Calculations on a C atom (bonded to 3 H and Al; C-Al 1.99 Å) of intact adsorbed AlMe2(OiPr) on hydroxylated (-111) surface of monoclinic ZrO<sub>2</sub> with 4.5 bridging OH groups per nm² (coverage = 0.75/nm2) with PBEsol ΔSCF on r²SCAN+rVV10 geometries (remark: its lab check passed, but had no case like this; a bond of the surface opens) yield a C 1s binding energy (referenced to the vacuum level of the adsorbate-free surface, calibrated to one measured line) of 288.12 eV.

With HSE06 ΔSCF on r²SCAN+rVV10 geometries, we obtain for a C atom (bonded to 3 H and N; one of 6 alike) of intact adsorbed HfCp(NMe2)3 on bare β-Si<sub>3</sub>N<sub>4</sub> (0001) surface (coverage = 0.67/nm2) (remark: its lab check passed, but had no case like this; the surface is metastable, as it has a lower form; partly dissociated, with a bond stretched by over 18%; at best metastable, as a reacted form is lower) a C 1s binding energy (referenced to the vacuum level of the adsorbate-free surface, calibrated to one measured line) of 291.16 eV.

Calculations on a C atom (in C4H10Ga; bonded to 2 H, C and Ga; one of 2 alike) of the adsorbed product of the step GaEt3 → GaEt2* + Et* on clean m-HfO<sub>2</sub>(-111) (coverage = 0.76/nm2) with r²SCAN ΔSCF on r²SCAN+rVV10 geometries (remark: its lab check passed, but had no case like this; the product may have lower forms) yield a C 1s binding energy (referenced to the vacuum level of the adsorbate-free surface, calibrated to one measured line) of 289.02 eV.

Calculations on a C atom (in a molecule with no bond to the surface; bonded to 2 C and Si) of intact adsorbed SiPh(OMe)3 on trimethylsilylated α-cristobalite SiO<sub>2</sub>(101) (2.4 OSiMe3/nm², 2.4 OH/nm²) (coverage = 0.61/nm2) with r²SCAN ΔSCF on r²SCAN+rVV10 geometries (remark: its lab check passed, but had no case like this; one of several forms of this termination) yield a C 1s binding energy (referenced to the vacuum level of the adsorbate-free surface, calibrated to one measured line) of 289.38 eV.

Calculations on a C atom (bonded to 3 H and C; one of 3 alike) of intact adsorbed GaEt3 on adsorbate-free W(110) (coverage = 0.88/nm2) with RPBE ΔSCF on r²SCAN+rVV10 geometries (remark: its lab check passed, but had no case like this; at best metastable, as a reacted form is lower) yield a BE(C 1s) relative to the Fermi edge with single-line experimental calibration of 284.56 eV.

With r²SCAN ΔSCF on r²SCAN+rVV10 geometries, we obtain for a C atom (bonded to 3 H and C; 1.8 Å above the adsorbate-free surface's top heavy atom) of intact adsorbed acetylacetone (enol) on hydroxylated α-Al2O3(0001), with 5.1 terminal OH and 5.1 bridging OH per nm² (coverage 0.73 per nm²) (remark: a bond of the surface opens) a C 1s binding energy (referenced to the vacuum level of the adsorbate-free surface, calibrated to one measured line) of 291.34 eV.

With HSE06 ΔSCF on r²SCAN+rVV10 geometries, we obtain for a C atom (bonded to 3 H and N; C-N 1.49 Å; one of 2 alike) of intact adsorbed Hf(NMe2)4 on AlN(0001) surface with three F atoms per four surface Al atoms (coverage = 1.00/nm2) (remark: its lab check passed, but had no case like this; the slab has an unscreened polarization field; partly dissociated, with a bond stretched by over 18%; the slab's own field lowers the top's lines by roughly 0.55 eV against the substrate's; a bond of the surface opens) a C 1s binding energy (referenced to the vacuum level of the adsorbate-free surface, calibrated to one measured line) of 291.48 eV.

Calculations on a C atom (bonded to 3 H and N; one of 8 alike) of intact adsorbed Ti(NMe2)4 on bare, unpassivated (10-10) GaN (coverage = 1.01/nm2) with HSE06 ΔSCF on r²SCAN+rVV10 geometries (remark: its lab check passed, but had no case like this; partly dissociated, with a bond stretched by over 18%) yield a C 1s binding energy (referenced to the vacuum level of the adsorbate-free surface, calibrated to one measured line) of 290.64 eV.

Calculations on a C atom (in C5H7O2; bonded to O and 2 C; one of 2 alike) of reacted acetylacetone (enol) (split into C5H7O2 (on In) and H (on O)) on fluorinated bixbyite-type In<sub>2</sub>O<sub>3</sub>(111) with 3.4 F atoms/nm² in bridge sites (coverage = 0.56/nm2) with HSE06 ΔSCF on r²SCAN+rVV10 geometries (remark: its lab check passed, but had no case like this; other products may be lower) yield a C 1s binding energy (referenced to the vacuum level of the adsorbate-free surface, calibrated to one measured line) of 292.51 eV.

Calculations on a surface C atom (bonded to 3 Si, and to Hf of the adsorbate; level with the adsorbate-free surface's top heavy atom) beside intact adsorbed HfCl4 on bare 4H-SiC(11-20) (coverage 0.93 per nm²) with r²SCAN ΔSCF on r²SCAN+rVV10 geometries (remark: its lab check passed, but had no case like this) yield a C 1s binding energy (referenced to the vacuum level of the adsorbate-free surface, calibrated to one measured line) of 288.18 eV, a C 1s CLS relative to the substrate component of 0.37 eV, an initial-state component of the C 1s binding energy shift with respect to the substrate line of 0.39 eV and a final-state (screening) contribution to the C 1s binding energy shift from the substrate line of -0.02 eV.

Calculations on a C atom (in C4H13N2Si; bonded to 3 H and N; one of 4 alike) of the adsorbed product of the step Si-H* + SiH(NMe2)3 → Si-SiH(NMe2)2* + HNMe2 on Si<sub>0.5</sub>Ge<sub>0.5</sub>(100)-(2×1):H with one H per dimer atom (coverage = 0.82/nm2) with r²SCAN ΔSCF on r²SCAN+rVV10 geometries (remark: its lab check passed, but had no case like this; one random arrangement of the alloy; the product may have lower forms) yield a C 1s binding energy (referenced to the vacuum level of the adsorbate-free surface, calibrated to one measured line) of 290.41 eV.

Calculations on a C atom (bonded to H, 2 C and Hf; one of 5 alike) of intact adsorbed HfCp(NMe2)3 on pristine (010) facet of Pnma NiSi (smallest lattice constant b) (coverage = 0.44/nm2) with PBEsol ΔSCF on r²SCAN+rVV10 geometries (remark: its lab check passed, but had no case like this; the thin slab distorts; the surface is metastable, as it has a lower form; a charge-transfer final state, so the main line may lie higher) yield a BE(C 1s) relative to the Fermi edge with single-line experimental calibration of 285.29 eV.

Calculations on a C atom (bonded to 3 H and C) of intact adsorbed Si(nPr)(OMe)3 on hydroxylated anatase TiO<sub>2</sub>(001) slab with 4.7 terminally bound OH per nm² of surface (coverage = 0.78/nm2) with PBEsol ΔSCF on r²SCAN+rVV10 geometries (remark: its lab check passed, but had no case like this; the real surface's full reconstruction is left out) yield a C 1s binding energy (referenced to the vacuum level of the adsorbate-free surface, calibrated to one measured line) of 290.16 eV.

Calculations on a C atom (in C3H9Si; bonded to 3 H and Si; one of 3 alike) of reacted SiMe3Cl (split into C3H10OSi (with OH from the slab, with no bond to the surface) and Cl (on Zn)) on ZnO(10-10) (wurtzite), hydroxylated, with 3.0 terminal OH/nm², 3.0 bridging OH/nm² and 3.0 H<sub>2</sub>O/nm² (coverage = 0.75/nm2) with HSE06 ΔSCF on r²SCAN+rVV10 geometries (remark: its lab check passed, but had no case like this; other products may be lower) yield a C 1s binding energy (referenced to the vacuum level of the adsorbate-free surface, calibrated to one measured line) of 288.96 eV.

With PBEsol ΔSCF on r²SCAN+rVV10 geometries, we obtain for a C atom (bonded to 3 C and Ru) of intact adsorbed Ru(EtCp)2 on adsorbate-free Cu(100) (coverage = 0.99/nm2) (remark: its lab check passed, but had no case like this; partly dissociated, with a bond stretched by over 18%) a BE(C 1s) relative to the Fermi edge with single-line experimental calibration of 284.98 eV.

Calculations on a C atom (bonded to 2 H, C and Si) of intact adsorbed (3-aminopropyl)triethoxysilane on (0001) face of ruthenium with 25% of its hcp hollows filled by oxygen in a 2×2 superstructure (coverage = 0.57/nm2) with PBEsol ΔSCF on r²SCAN+rVV10 geometries (remark: its lab check passed, but had no case like this) yield a BE(C 1s) relative to the Fermi edge with single-line experimental calibration of 284.82 eV.

Calculations on a C atom (in CH3; bonded to 3 H, and to 3 Ta of the surface) of reacted AlMe3 (split into C2H5Al (on Ta), H (on Ta) and CH3 (on Ta)) on adsorbate-free Ta(110) (coverage = 0.81/nm2) with RPBE ΔSCF on r²SCAN+rVV10 geometries (remark: its lab check passed, but had no case like this; other products may be lower) yield a BE(C 1s) relative to the Fermi edge with single-line experimental calibration of 284.17 eV.

Calculations on a C atom (in C2H6Ga; bonded to 3 H and Ga; one of 2 alike) of the adsorbed product of the step GaMe3 → GaMe2* + Me* on adsorbate-free Al(111) (coverage = 0.91/nm2) with r²SCAN ΔSCF on r²SCAN+rVV10 geometries (remark: its lab check passed, but had no case like this; the product may have lower forms) yield a BE(C 1s) relative to the Fermi edge with single-line experimental calibration of 283.43 eV.

With PBEsol ΔSCF on r²SCAN+rVV10 geometries, we obtain for a C atom (in C2H5Zn; bonded to 3 H and C) of the adsorbed product of the step ZnEt2 → ZnEt* + Et* on bare, unpassivated (110) InAs (coverage = 0.64/nm2) (remark: its lab check passed, but had no case like this; the product may have lower forms) a C 1s binding energy (referenced to the vacuum level of the adsorbate-free surface, calibrated to one measured line) of 289.57 eV.

Calculations on a C atom (bonded to 3 H and O; one of 3 alike) of intact adsorbed Si(nPr)(OMe)3 on bare Mo(110) (coverage 0.65 per nm²) with r²SCAN ΔSCF on r²SCAN+rVV10 geometries (remark: its lab check passed, but had no case like this; at best metastable, as a reacted form is lower) yield a BE(C 1s) relative to the Fermi edge with single-line experimental calibration of 286.79 eV.

Calculations on a C atom (in C5H7CuO2; bonded to O and 2 C; one of 2 alike) of the adsorbed product of the step Si-H* + Cu(acac)2 → Si-Cu(acac)* + Hacac on (2×1)-reconstructed Si(100) surface with each dimer atom capped by one H (coverage = 0.85/nm2) with r²SCAN ΔSCF on r²SCAN+rVV10 geometries (remark: its lab check passed, but had no case like this; the product may have lower forms; less sure, as electrons probably drifted into a level that the hole pulls down) yield a C 1s binding energy (referenced to the vacuum level of the adsorbate-free surface, calibrated to one measured line) of 291.14 eV.

Calculations on a C atom (in C3H9Si; bonded to 3 H and Si; one of 3 alike) of reacted SiMe3(OMe) (split into C3H9Si (on N) and CH3O (on Ta)) on bare cubic TaN(100), distorted (coverage 0.65 per nm²) with r²SCAN ΔSCF on r²SCAN+rVV10 geometries (remark: its lab check passed, but had no case like this; the thin slab distorts; the surface is metastable, as it has a lower form; the slab is probably too thin, so it may be 0.4 eV off; other products may be lower) yield a BE(C 1s) relative to the Fermi edge with single-line experimental calibration of 285.13 eV.

With RPBE ΔSCF on r²SCAN+rVV10 geometries, we obtain for a C atom (in C2CoNO3; bonded to O and Co) of reacted Co(CO)3(NO) (split into C2CoNO3 (on Ir) and CO (on Ir)) on bare Ir(111) (coverage 0.98 per nm²) (remark: its lab check passed, but had no case like this; other products may be lower) a BE(C 1s) relative to the Fermi edge with single-line experimental calibration of 285.39 eV.

Calculations on a C atom (in C2F3O2; bonded to 2 O and C) of the adsorbed product of the step OH* + CF3COOH → O2CCF3* + H2O on hydroxylated β-Ga2O3(010), with 5.8 terminal OH and 5.8 bridging OH per nm² (coverage 0.73 per nm²) with PBEsol ΔSCF on r²SCAN+rVV10 geometries (remark: its lab check passed, but had no case like this; the product may have lower forms; less sure, as electrons probably drifted into a level that the hole pulls down) yield a C 1s binding energy (referenced to the vacuum level of the adsorbate-free surface, calibrated to one measured line) of 293.97 eV.

Calculations on a C atom (in C8H24HfN4; bonded to 3 H and N; C-N 1.45 Å; one of 6 alike) of reacted Hf(NMe2)4 (turned into C8H24ClHfN4 (with Cl from the slab, on Ge)) on (2×1)-reconstructed Ge(100) surface with each dimer atom capped by one Cl (coverage = 0.78/nm2) with r²SCAN ΔSCF on r²SCAN+rVV10 geometries (remark: its lab check passed, but had no case like this; other products may be lower) yield a C 1s binding energy (referenced to the vacuum level of the adsorbate-free surface, calibrated to one measured line) of 290.75 eV.